r2SCAN+rVV10 run on film of Zn(0001) on V-terminated cubic perovskite-structured SrVO3(001) finished: work of separation W_sep = 0.77 J/m², adhesion energy W_ad (capped at twice the metal's surface energy) = 0.77 J/m², θ_c = 71 °, interfacial distance = 2.52 Å
r2SCAN+rVV10 run on SrTiO3(100) on NdOCl(001) finished: work of separation W_sep = 0.66 J/m², d_min (film–substrate) = 2.65 Å, interfacial dipole energy = 0.85 eV
r2SCAN+rVV10 run on Fd-3m CoAl2O4(110) on F-43m CdS(110) finished: work of separation W_sep = 1.14 J/m², d_min (film–substrate) = 2.26 Å, interfacial dipole energy = 0.31 eV
r2SCAN+rVV10 run on HfSe3(001) on CsS(011) finished: work of separation W_sep = 0.26 J/m², d_min (film–substrate) = 3.64 Å, interfacial dipole energy = 1.77 eV
r2SCAN+rVV10 run on In2S3(001) on Bi2GeO5(100) finished: work of separation W_sep = 0.90 J/m², d_min (film–substrate) = 2.19 Å, interfacial dipole energy = -0.05 eV
r2SCAN+rVV10 run on WSe2(0001) on HfS2(0001) finished: work of separation W_sep = 0.30 J/m², d_min (film–substrate) = 3.49 Å, interfacial dipole energy = -0.22 eV
r2SCAN+rVV10 run on Sr3SiO(010) on MgSiN2(010) finished: work of separation W_sep = 1.60 J/m², d_min (film–substrate) = 1.67 Å, interfacial dipole energy = -0.99 eV
r2SCAN+rVV10 run on film of RuAl(110) on Mo-terminated cubic perovskite-structured SrMoO3(001) (remark: this method failed its lab check) finished: work of separation W_sep = 2.27 J/m², adhesion energy W_ad (capped at twice the metal's surface energy) = 2.27 J/m², θ_c = 99 °